{"compound": "4H-silicon carbide", "system": "Al–F complex (Al_Si–F_i), energetically preferred configuration in each charge state", "method": "HSE06", "remark": "the pair may not be bound; not checked against measurements", "relaxation volume at charge -2, Fermi level at the top of the valence band [Å³]": 12.6, "relaxation volume at charge -2, Fermi level at the bottom of the conduction band [Å³]": 11.8, "linear strain dependence of the formation energy under in-plane biaxial tension on (001), defect charge -2, Fermi level pinned at the valence band edge [meV/%]": -250, "strain derivative of the defect formation energy for uniaxial stress along [100] (tensile strain positive), charge state -2, EF at the VBM, minimum over defect orientations [meV/%]": -104, "max. dE_f/dε over orientations (uniaxial stress ∥ [100], tensile ε > 0, q = -2, EF = E_VBM) [meV/%]": -97}
{"compound": "loss of one H atom from adsorbed CH3CH2OH to the Mo(110) surface, leaving CH3CHOH* and H*, at a (CH3)3CN precoverage of 2.9 per nm²", "system": "simulation cell of 1.75 nm² in the surface plane", "method": "rev-vdW-DF2", "remark": "not checked against measurements", "reaction energy with each species adsorbed separately [eV]": -0.46}
{"compound": "third transition state (TS3) in the mechanism by which H3PO4 breaks the Mo–O bond of MoO2(OH)-OMoO2OH (a cluster representing MoO3) in water", "system": "2 further explicit waters, etchant at 1 mol/L, a path on which the metal first binds the new group; at this point: Mo-O breaks", "method": "ωB97M-V/SMD//B3LYP-D4", "net atomic charge of the molybdenum centre from intrinsic atomic orbitals [e]": 1.97, "leaving-oxygen IAO charge [e]": -0.79}
{"compound": "amorphous indium zinc oxide with an atomic In:Zn ratio of 5:1", "system": "In atom (neighbours O at 2.15, 2.17, 2.21, 2.25 and 2.30 Å; H at 1.88 Å; nearest metal In at 3.07 Å; 1.88 Å from the defect) at an O vacancy holding one H (charge +1; as H on metal; the missing O was bonded to 3 In; nearest metals In at 1.9 Å, In at 2.0 Å, In at 2.1 Å, Zn at 3.5 Å and In at 3.5 Å)", "method": "HSE06 ΔSCF on r2SCAN geometries", "remark": "not checked against measurements; a learned potential made the glass; without the cell's charged background, about 0.2 eV higher per unit of positive charge", "In 3d binding energy relative to the average for indium in the defect-free film [eV]": 0.18}
{"compound": "bare Ir(111)", "system": "band of the antisymmetric deformation of CH3 bonded to Ir (mixed with the antisymmetric deformation of CH3 bonded to Pt; 2 modes per cell) at the reacting site after the step Pt(MeCp)Me3 → Pt(MeCp)Me2* + Me*, 1.0 nm² cell", "method": "PBEsol", "remark": "such values missed their lab check in r2SCAN+rVV10; other bonds also changed, which the equation doesn't show; the product may have lower forms", "harmonic vibrational frequency (intensity-weighted average) [cm⁻¹]": 1350}
{"compound": "tetragonal STO", "space_group": "I4/mcm", "system": "Os replacing Ti, charge -1, spin 1/2, about C4h symmetry, nucleus: O with 2 Ti at 1.94 to 1.98 Å and 2 Sr at 2.67 to 2.70 Å, 4.26 Å from the atom with the most spin, mean of 4 alike", "method": "DD-PBE0 on HSE06 geometries", "remark": "some of the distortion may be the host's own", "isotropic ¹⁷O hyperfine constant A_iso [MHz]": -0.51, "anisotropic ¹⁷O hyperfine coupling constant b (A∥ = a + 2b) [MHz]": -0.62, "oxygen-17 quadrupole coupling constant (QCC) [MHz]": -0.98, "Voronoi spin population of the atom [electrons]": 0.004}
{"compound": "(101)-oriented alpha-cristobalite SiO2 with 4.9 Q3 Si-OH surface sites per nm²", "system": "band of the antisymmetric C-H stretch of CH3 bonded to Si (6 modes per cell) at the reacting site before the step O-SiMe3* + GaMe3 → O-GaMe2* + SiMe4 (earlier: SiMe3(NMe2) binds at O-H and loses NMe2 as HNMe2), lateral cell size 1.6 nm²", "method": "PBEsol", "average interatomic distance in the bonds that stretch [angstrom]": 1.104}
{"compound": "gaseous SiH3(NSi2H6)", "system": "name: trisilylamine (TSA)", "method": "G0W0@ωB97X-D3(BJ)//ωB97X-D3(BJ)", "BE of occupied level 1 (levels counted from the highest, degeneracies grouped) [eV]": 10.1, "BE of occupied level 2 (levels counted from the highest, degeneracies grouped) [eV]": 12.3, "BE of occupied level 3 (levels counted from the highest, degeneracies grouped) [eV]": 12.4, "BE of occupied level 4 (levels counted from the highest, degeneracies grouped) [eV]": 12.7, "BE of occupied level 5 (levels counted from the highest, degeneracies grouped) [eV]": 13.9, "BE of occupied level 6 (levels counted from the highest, degeneracies grouped) [eV]": 14.2}
{"compound": "gallium antimonide-I", "system": "Te replacing Sb, charge +1, atom: Sb with 4 Ga at 2.64 to 2.67 Å, 4.3 Å from the defect", "method": "HSE06 ΔSCF on r2SCAN geometries", "remark": "such values missed their lab check, which had only other elements; one k-point can split like atoms by about 0.3 eV", "binding-energy shift of the Sb 3d photoemission peak from its position in the defect-free material [eV]": 0.23}
{"compound": "HF2⁻-mediated Sn–O bond scission in the SnO2 model cluster Sn(OH)3-OSn(OH)3 in water", "system": "3 extra explicit H2O, [etchant] = 1 M, incoming ligand coordinates to the metal first", "method": "ωB97M-V/SMD//B3LYP-D4", "remark": "this method missed its lab check; includes the metal's uptake of water; the metal may hold too few waters; forms with a further bridge, which can be much lower, were left out", "G(reactant complex) − G(separated reactants) at 25 °C [kJ mol⁻¹]": -89.4, "ΔG‡(TS1) vs. separated reactants (Sn–F formation + H transfer, 25 °C) [kJ mol⁻¹]": -78.9, "relative Gibbs energy of intermediate 1 (bond intact, new group other than H2O on the metal center, 25 °C, separated reactants = 0) [kJ mol⁻¹]": -117.6, "free energy of the second transition state (formation of the Sn–F bond) relative to the isolated reactants at 25 °C [kJ mol⁻¹]": -85.7, "Gibbs free energy change at 25 °C from the separated reactants to the second intermediate, with the bond intact and a new non-water ligand on the metal center [kJ mol⁻¹]": -156.2, "free energy at 25 °C of the third activated complex (cleavage of the Sn-O bond) with the separated reactants taken as zero [kJ mol⁻¹]": -102.5}
{"compound": "tantalum nitride (TaN)", "space_group": "P-6m2", "system": "freestanding [2-1-10]-oriented nanowire, 1.56 nm in diameter,, modeled as a periodic Ta26N26 cell of 52 atoms", "method": "r²SCAN", "remark": "magnetic here, unlike the bulk, perhaps spuriously; another spin state competes", "maximum atomic magnetic moment [μ_B]": 0.49, "min. on-site moment μ_min (negative if antiparallel to μ_max) [μ_B]": -0.03, "net magnetic moment per 52-atom cell (sum of atomic moments) [μ_B]": 2.48}
{"compound": "hydroxylated m-HfO2(-111) with terminal and bridging OH coverages of 2.3 and 2.3 nm⁻²", "system": "Ni atom (in C3NiO3; bonded to 3 C, and to O of the surface) of the adsorbed product of the step Ni(CO)4 → Ni(CO)3* + CO, adsorption density 0.76 nm⁻²", "method": "r2SCAN ΔSCF on r2SCAN+rVV10 geometries", "remark": "its lab check passed, but had no case like this; its calibration, in a metal, may not carry over; the product may have lower forms; less sure for a transition metal in a compound", "Ni 2p3/2 binding energy (referenced to the vacuum level of the adsorbate-free surface, calibrated to one measured line) [eV]": 859.82}
{"compound": "gaseous SnMe3", "system": "name: trimethyltin", "method": "binary-encounter-Bethe (BEB) theory on Hartree-Fock orbitals with an ωB97M-V threshold", "remark": "this method missed its lab check", "maximum total electron-impact ionization cross section [Å²]": 13.4}
{"compound": "bare W(110) surface", "system": "C atom (bonded to 2 H, C and Ga, and to W of the surface; one of 3 alike) of intact adsorbed GaEt3, adsorption density 0.88 nm⁻²", "method": "r2SCAN ΔSCF on r2SCAN+rVV10 geometries", "remark": "its lab check passed, but had no case like this; at best metastable, as a reacted form is lower", "EB(C 1s) (EF = 0, calibrated to one experimental line) [eV]": 283.63}
{"compound": "amorphous phase of In-Ga-Zn-O with 1:3:6 cation stoichiometry", "system": "O atom (bonded to 1 Ga and 3 Zn; 2.67 Å from the defect) at an O vacancy with one H 2.9 Å away (charge -1; as H on metal; the missing O was bonded to 1 Ga and 2 Zn; the metals nearest to the vacant site are Ga at 1.5 Å, Zn at 1.7 Å, Zn at 1.8 Å, Zn at 2.7 Å and Ga at 3.3 Å)", "method": "r²SCAN", "remark": "such values missed their lab check; a learned potential made the glass; metals trap two of the electrons, and in HSE06 such forms are almost never as stable as charge +1", "¹⁷O NMR quadrupolar coupling parameter C_Q [MHz]": 3.51, "electric-field-gradient (EFG) asymmetry η": 0.61}
{"compound": "W_Zn-doped Zn2SnO4 (P4122) at 3.12% Zn-site occupancy, 7.7×10²⁰ cm⁻³", "system": "r2SCAN cell dimensions of the dopant-free crystal, periodic neutral dopants on 6-coordinate sites with O ligands, local point group 2, spin-orbit effects excluded", "method": "TASK on r2SCAN geometries", "remark": "not checked against measurements", "EF − EC (undoped host with the same number of electrons in jellium) [eV]": 0.893}
{"compound": "a free-standing (112) film of 8 cation layers cut from tetragonal (P42/nmc) Hf0.5Zr0.5O2", "system": "indexed on a 3.6 × 3.6 × 5.2 Å cell, Hf and Zr in alternate planes, at -1.5% biaxial strain, bare", "method": "HSE06 on r2SCAN+rVV10 geometries", "remark": "not checked against measurements", "magnitude of the vacuum-level step across the film [eV]": 0.01}
{"compound": "Al(111) with adsorbed RuO4 and no other surface species or termination layer", "system": "adsorbed without dissociation, 0.91/nm²", "method": "r2SCAN+rVV10", "remark": "this method missed its lab check; at best metastable, as a reacted form is lower in r2SCAN+rVV10", "ΔE_ads (negative means binding) [eV]": -5.31}
{"compound": "reaction Rh(hfac)(CO)2* → Rh(CO)2* + hfac* on Rh(211) precovered with 5.6 O per nm²", "system": "1.78 nm² cell, hfac: hexafluoroacetylacetonate", "method": "optB88-vdW//rev-vdW-DF2", "remark": "the same calculation in rev-vdW-DF2 missed its lab check on clean surfaces' barriers; it binds differently on the clean surface; DFT didn't follow the whole path; the clean surface's value is doubtful", "change in apparent activation energy relative to the clean surface, both measured from the gas phase [eV]": 2.01}
{"compound": "h-BN", "space_group": "P63/mmc", "system": "B on N's site next to a vacancy of N, at the measured lattice, charge 0, spin 1/2, about Cs symmetry, nucleus: B with 1 N at 1.49 Å and 1 B at 1.63 Å, 1.63 Å from the atom with the most spin", "method": "DD-PBE0 on HSE06 geometries", "a_iso(¹¹B) [MHz]": 11.4, "A_dip(¹¹B) (A∥ = A_iso + 2A_dip) [MHz]": 12.3, "Voronoi spin population of the atom [electrons]": 0.227}
{"compound": "beta-gallium(III) oxide", "system": "N–vacancy complex (N_O–Vac_Ga), with the Ga site 4-coordinated by O (⟨d⟩ = 1.84 Å) and the O site 3-coordinated by Ga (⟨d⟩ = 1.87 Å), net spin moment 1 μ_B at q = -1, 0 μ_B at q = -2, q = -1 metastable", "method": "r²SCAN", "remark": "one charge is never the lowest (negative U); such barriers missed their lab check, and real ones can be far lower", "classical electron trapping barrier from configuration-coordinate potential energy curves, defect charge -1 before capture [eV]": 0.00}
{"compound": "monoclinic zirconium dioxide", "system": "Ge–Nb complex (Ge_Zr–Nb_Zr), charge -2, spin 1/2, about C1 symmetry, nucleus: O with 3 Zr at 2.12 to 2.31 Å, 1 Nb at 2.18 Å and 1 O at 2.42 Å, 2.18 Å from the atom with the most spin", "method": "DD-PBE0 on HSE06 geometries", "isotropic ¹⁷O hyperfine constant A_iso [MHz]": 0.25, "anisotropic ¹⁷O hyperfine coupling constant b (A∥ = a + 2b) [MHz]": -3.66, "oxygen-17 quadrupole coupling constant (QCC) [MHz]": -1.30, "Voronoi spin population of the atom [electrons]": 0.032}
{"compound": "amorphous In-Zn oxide (In:Zn = 1:2)", "system": "O atom (of a hydroxyl; neighbours In at 2.10 Å (which has 6 O), Zn at 2.11 Å (4 O), Zn at 2.43 Å (5 O); H at 0.968 Å; 0.97 Å from the defect) at interstitial H (charge +1; as a hydroxyl; nearest metals Zn at 2.5 Å, In at 2.6 Å, Zn at 2.6 Å, Zn at 2.6 Å and In at 3.0 Å)", "method": "HSE06 on r2SCAN geometries", "remark": "such values missed their lab check; a learned potential made the glass; includes a lasting rearrangement of the glass", "¹⁷O NMR quadrupolar coupling parameter C_Q [MHz]": -6.54, "electric-field-gradient (EFG) asymmetry η": 0.45}
{"compound": "Ru(0001)-(2×2) with 0.25 ML of O in hcp sites", "system": "surface Ru atom (bonded to H and 9 Ru, and to Si of the adsorbate; 1.1 Å below the adsorbate-free surface's top heavy atom) beside reacted SiH2(NEt2)2 (split into C8H20N2Si (on O and Ru) and 2 × H (on Ru)), adsorption density 0.57 nm⁻²", "method": "RPBE ΔSCF on r2SCAN+rVV10 geometries", "remark": "its lab check passed, but had no case like this; other products may be lower", "EB(Ru 3d5/2) (EF = 0, calibrated to one experimental line) [eV]": 279.90, "Ru 3d5/2 CLS relative to the substrate component [eV]": -0.10}